Calculated properties

| Compound | Symmetry | Theory | Remark | Ca2MgSe3–Sr2MgSe3 mixing energy (Immm endmembers as reference) [meV atom⁻¹] |
|---|---|---|---|---|
| ordered Sr1.5Ca0.5MgSe3 | C2 | AM05 | doubtful: the cell and its end members may not have kept one structure | 4.613 |